Compound	Space group	Case	Method	Result
Hf₃TaPt₈	Immm, no. 71	-	DFT-PBEsol	transverse wave speed cT in a polycrystalline solid 1.875 km/s; Debye temperature from elastic constants 246.5 K
MgZnO₂	P-3m1, no. 164	under uniaxial strain of +1% in the [0001] direction	DFT (LDA)	average volume per atom 9.3 Å^3/atom